Compound; Case; Functional; Remark; Result
reaction Rh(cod)(Cp)* → Rh(cod)* + (Cp)* on Rh(211) precovered with 7.3 CO per nm²; 1.78 nm² cell, cod: 1,5-cyclooctadiene; r2SCAN+rVV10//rev-vdW-DF2; "the same calculation in rev-vdW-DF2 missed its lab check on clean surfaces' barriers; the slab's lower magnetic state isn't used"; "transition-state energy relative to the gas-phase reactant -2.51 eV; change in transition-state energy from the clean surface, with both energies relative to the gas 0.94 eV"
the reaction Ru(dmbd)(CO)3* → Ru(CH3C(CH)C(CH2)CH3)(CO)3* + H* on Ru(10-15) precovered with 11.8 H per nm²; 1.69 nm² cell, dmbd: 2,3-dimethylbutadiene; optB88-vdW//rev-vdW-DF2; the same calculation in rev-vdW-DF2 missed its lab check on clean surfaces' barriers; transition-state energy relative to the gas-phase reactant -1.50 eV